EtSH adsorbed on amorphous SiO2 with 4.1 F per nm² (molecular adsorption, coverage 0.69 nm⁻²) was studied in r2SCAN+rVV10 (remark: one small patch, and a learned potential made the glass; the surface is metastable, as it has a lower form), where its shortest nonbonded S···F distance between adsorbate S and surface F equals 3.08 Å.
H2S adsorbed on fluorinated MgO(111), with 13.1 bridging F per nm² (molecular adsorption, coverage 1.09 nm⁻²) was studied in r2SCAN+rVV10, where its shortest nonbonded S···F distance between adsorbate S and surface F equals 3.10 Å and its largest Δr(S–H) upon adsorption equals 0.001 Å.